Calculated properties

Formula	Symmetry	Method	Result
As2Ba5Sb5	C2/m, #12	r²SCAN+rVV10	orbital-resolved DOS at E_F for Ba 5d (eV⁻¹ per Ba atom) 0.20; orbital-resolved DOS at E_F for Sb 5s (eV⁻¹ per Sb atom) 0.030; orbital-resolved DOS at E_F for Sb 5p (eV⁻¹ per Sb atom) 0.49; orbital-resolved DOS at E_F for As 4s (eV⁻¹ per As atom) 0.14; orbital-resolved DOS at E_F for As 4p (eV⁻¹ per As atom) 0.26
CuRh2Zr3	Cmmm, #65	DFT-r2SCAN	orbital-resolved DOS at E_F for Zr 4d (eV⁻¹ per Zr atom) 0.85; orbital-resolved DOS at E_F for Rh 4d (eV⁻¹ per Rh atom) 0.52; orbital-resolved DOS at E_F for Cu 3d (eV⁻¹ per Cu atom) 0.12
AlHf3Zn2	P4/mmm, #123	DFT-r2SCAN	orbital-resolved DOS at E_F for Hf 5d (eV⁻¹ per Hf atom) 0.91; orbital-resolved DOS at E_F for Zn 3d (eV⁻¹ per Zn atom) 0.013; orbital-resolved DOS at E_F for Al 3p (eV⁻¹ per Al atom) 0.11
As4Co6Mn	P-6m2, #187	DFT-r2SCAN	orbital-resolved DOS at E_F for Mn 3d (eV⁻¹ per Mn atom) 0.17; orbital-resolved DOS at E_F for Co 3d (eV⁻¹ per Co atom) 0.55; orbital-resolved DOS at E_F for As 4s (eV⁻¹ per As atom) 0.031; orbital-resolved DOS at E_F for As 4p (eV⁻¹ per As atom) 0.20
Y7BiSe5	Cmcm	r²SCAN+rVV10	orbital-resolved DOS at E_F for Y 4d (eV⁻¹ per Y atom) 0.79; orbital-resolved DOS at E_F for Bi 6s (eV⁻¹ per Bi atom) 0.010; orbital-resolved DOS at E_F for Bi 6p (eV⁻¹ per Bi atom) 0.067; orbital-resolved DOS at E_F for Se 4p (eV⁻¹ per Se atom) 0.062
BaNiRuAs2	I-4m2	DFT-r2SCAN	orbital-resolved DOS at E_F for Ba 5d (eV⁻¹ per Ba atom) 0.64; orbital-resolved DOS at E_F for Ni 3d (eV⁻¹ per Ni atom) 0.67; orbital-resolved DOS at E_F for Ru 4d (eV⁻¹ per Ru atom) 1.09; orbital-resolved DOS at E_F for As 4s (eV⁻¹ per As atom) 0.028; orbital-resolved DOS at E_F for As 4p (eV⁻¹ per As atom) 0.41
GaRu5Sc4	P4/mmm, #123	DFT-r2SCAN	orbital-resolved DOS at E_F for Sc 3d (eV⁻¹ per Sc atom) 0.32; orbital-resolved DOS at E_F for Ru 4d (eV⁻¹ per Ru atom) 1.15; orbital-resolved DOS at E_F for Ga 4s (eV⁻¹ per Ga atom) 0.024; orbital-resolved DOS at E_F for Ga 4p (eV⁻¹ per Ga atom) 0.16
Ba8Pt2Au3	C2/m	DFT-r2SCAN	orbital-resolved DOS at E_F for Ba 5d (eV⁻¹ per Ba atom) 0.74; orbital-resolved DOS at E_F for Pt 5d (eV⁻¹ per Pt atom) 0.052; orbital-resolved DOS at E_F for Au 5d (eV⁻¹ per Au atom) 0.019
As5Ba8Se	I-4, #82	r²SCAN+rVV10	orbital-resolved DOS at E_F for Ba 5d (eV⁻¹ per Ba atom) 0.26; orbital-resolved DOS at E_F for As 4s (eV⁻¹ per As atom) 0.006; orbital-resolved DOS at E_F for As 4p (eV⁻¹ per As atom) 1.73; orbital-resolved DOS at E_F for Se 4p (eV⁻¹ per Se atom) 0.097
Sc5Y2Zr	Pbam, #55	DFT-r2SCAN	orbital-resolved DOS at E_F for Y 4d (eV⁻¹ per Y atom) 1.15; orbital-resolved DOS at E_F for Sc 3d (eV⁻¹ per Sc atom) 1.08; orbital-resolved DOS at E_F for Zr 4d (eV⁻¹ per Zr atom) 0.99
In2IrSc	Cmcm, #63	DFT-r2SCAN	orbital-resolved DOS at E_F for Sc 3d (eV⁻¹ per Sc atom) 0.61; orbital-resolved DOS at E_F for Ir 5d (eV⁻¹ per Ir atom) 0.36; orbital-resolved DOS at E_F for In 5s (eV⁻¹ per In atom) 0.042; orbital-resolved DOS at E_F for In 5p (eV⁻¹ per In atom) 0.35
Au2CoSc8	C2/m, #12	DFT-r2SCAN	orbital-resolved DOS at E_F for Sc 3d (eV⁻¹ per Sc atom) 0.51; orbital-resolved DOS at E_F for Co 3d (eV⁻¹ per Co atom) 0.29; orbital-resolved DOS at E_F for Au 5d (eV⁻¹ per Au atom) 0.054
Fe2Nb	Fd-3m, #227	DFT-r2SCAN	orbital-resolved DOS at E_F for Nb 4d (eV⁻¹ per Nb atom) 1.71; orbital-resolved DOS at E_F for Fe 3d (eV⁻¹ per Fe atom) 0.62
Ca2Ge3Pt4Si	P-4m2, #115	DFT-r2SCAN	orbital-resolved DOS at E_F for Ca 3d (eV⁻¹ per Ca atom) 0.31; orbital-resolved DOS at E_F for Pt 5d (eV⁻¹ per Pt atom) 0.35; orbital-resolved DOS at E_F for Ge 4s (eV⁻¹ per Ge atom) 0.032; orbital-resolved DOS at E_F for Ge 4p (eV⁻¹ per Ge atom) 0.41; orbital-resolved DOS at E_F for Si 3p (eV⁻¹ per Si atom) 0.31
B2Nb2Ru5V	P4/mbm, #127	DFT-r2SCAN	orbital-resolved DOS at E_F for Nb 4d (eV⁻¹ per Nb atom) 0.42; orbital-resolved DOS at E_F for V 3d (eV⁻¹ per V atom) 0.37; orbital-resolved DOS at E_F for Ru 4d (eV⁻¹ per Ru atom) 0.17; orbital-resolved DOS at E_F for B 2p (eV⁻¹ per B atom) 0.030
Ca2Ag3Zn	Fmmm	DFT-r2SCAN	orbital-resolved DOS at E_F for Ca 3d (eV⁻¹ per Ca atom) 0.45; orbital-resolved DOS at E_F for Ag 4d (eV⁻¹ per Ag atom) 0.028; orbital-resolved DOS at E_F for Zn 3d (eV⁻¹ per Zn atom) 0.005
RuScV	Cmcm, #63	DFT-r2SCAN	orbital-resolved DOS at E_F for Sc 3d (eV⁻¹ per Sc atom) 0.32; orbital-resolved DOS at E_F for V 3d (eV⁻¹ per V atom) 1.01; orbital-resolved DOS at E_F for Ru 4d (eV⁻¹ per Ru atom) 0.28
MoZn7	Fm-3m, #225	DFT-r2SCAN	orbital-resolved DOS at E_F for Mo 4d (eV⁻¹ per Mo atom) 0.99; orbital-resolved DOS at E_F for Zn 3d (eV⁻¹ per Zn atom) 0.008
CuNiPd14	Amm2, #38	DFT-r2SCAN	orbital-resolved DOS at E_F for Ni 3d (eV⁻¹ per Ni atom) 0.64; orbital-resolved DOS at E_F for Pd 4d (eV⁻¹ per Pd atom) 0.99; orbital-resolved DOS at E_F for Cu 3d (eV⁻¹ per Cu atom) 0.27
TiPdAuGa	F-43m	DFT-r2SCAN	orbital-resolved DOS at E_F for Ti 3d (eV⁻¹ per Ti atom) 1.25; orbital-resolved DOS at E_F for Pd 4d (eV⁻¹ per Pd atom) 0.24; orbital-resolved DOS at E_F for Au 5d (eV⁻¹ per Au atom) 0.14; orbital-resolved DOS at E_F for Ga 4s (eV⁻¹ per Ga atom) 0.027; orbital-resolved DOS at E_F for Ga 4p (eV⁻¹ per Ga atom) 0.29
AgIn6La	P4/mmm, #123	DFT-r2SCAN	orbital-resolved DOS at E_F for La 5d (eV⁻¹ per La atom) 0.42; orbital-resolved DOS at E_F for La 4f (eV⁻¹ per La atom) 0.21; orbital-resolved DOS at E_F for Ag 4d (eV⁻¹ per Ag atom) 0.021; orbital-resolved DOS at E_F for In 5s (eV⁻¹ per In atom) 0.068; orbital-resolved DOS at E_F for In 5p (eV⁻¹ per In atom) 0.18
ZrRh5In4	P4/mmm	DFT-r2SCAN	orbital-resolved DOS at E_F for Zr 4d (eV⁻¹ per Zr atom) 0.29; orbital-resolved DOS at E_F for Rh 4d (eV⁻¹ per Rh atom) 0.63; orbital-resolved DOS at E_F for In 5s (eV⁻¹ per In atom) 0.035; orbital-resolved DOS at E_F for In 5p (eV⁻¹ per In atom) 0.22
Sn3SbTe2	Immm	r²SCAN+rVV10	orbital-resolved DOS at E_F for Sn 5s (eV⁻¹ per Sn atom) 0.17; orbital-resolved DOS at E_F for Sn 5p (eV⁻¹ per Sn atom) 0.21; orbital-resolved DOS at E_F for Sb 5s (eV⁻¹ per Sb atom) 0.026; orbital-resolved DOS at E_F for Sb 5p (eV⁻¹ per Sb atom) 0.58; orbital-resolved DOS at E_F for Te 5s (eV⁻¹ per Te atom) 0.021; orbital-resolved DOS at E_F for Te 5p (eV⁻¹ per Te atom) 0.34
MgGa6Al5	C2/m	DFT-r2SCAN	orbital-resolved DOS at E_F for Ga 4s (eV⁻¹ per Ga atom) 0.11; orbital-resolved DOS at E_F for Ga 4p (eV⁻¹ per Ga atom) 0.24; orbital-resolved DOS at E_F for Al 3p (eV⁻¹ per Al atom) 0.23